rVV10 predicts that TaTe₂ (space group R3m) (P = 6 GPa) has an electronic density of states near the Fermi level (within about 0.2 eV) of 0.881 states/eV per atom, a Fermi velocity averaged over the Fermi surface of 2.686 10⁵ m/s, a GH of 37.39 GPa, a Hill-averaged Young's modulus of 95.92 GPa, a C11 of 136.4 GPa and a C12 of 52.45 GPa.

DFT-HSE06 predicts that O₁₀P₂UZn₂ (space group C2/m) has a calculated Eg (direct) of 4.019 eV and a hole effective mass mh* harmonically averaged over directions of 2.176 mₑ.

DFT-r2SCAN predicts that CaLi₄P₂ (space group R-3m) has a CBM effective mass of 0.45 mₑ.

WC predicts that Cu₂Ni₇ (space group C2/m) has an electronic density of states near the Fermi level (within about 0.2 eV) of 1.510 states/eV per atom, a spin polarization near the Fermi level of -72.65 % and a maximum local spin moment of 0.535 μ_B.